## Sr2FeNbO6 (strontium iron niobate) [P21/c], (010) surface plane, slab thickness = 5.6 Å
r²SCAN+rVV10 results
remark: not the ground state
max. atomic spin moment ms: 3.765 μB

## spinel nickel orthogermanate
LDA results
max. atomic spin moment ms: 1.527 μB
experiment: ordered moment 2.2 μB (spinel, for Ni, neutron diffraction)